HSEsol predicts that rhombohedral Al₃B₂P₃As₂ in R3m has a transverse elastic wave velocity in the polycrystal of 4.374 km s⁻¹ and a Debye temperature from elastic constants of 557.4 K.

SevenNet-0 (machine-learned potential) predicts that monoclinic Al₃Ga₂O₈ in C2/m ((010) biaxial strain, ε = -2%) (remark: without LO-TO splitting) has a maximum zone-center phonon frequency (no LO-TO splitting) of 738 cm⁻¹.

DSH gives rhombohedral GeSnO₃ in R3̄c a calculated band gap of 3.8 eV.

Measurements on Mg0.5Zn0.5O (alloy) find a band gap of 4.5 eV (film, metastable solid solution). r2SCANh gives trigonal ZnMgO₂ in P3m1 (periodic 1/1 multilayer) a calculated band gap of 3.2 eV.